Computed values

[PBEsol] Si: the Si(001) surface with 1 B and 4 Cl added, structure 3de7f1: E − E_start = -0.03 eV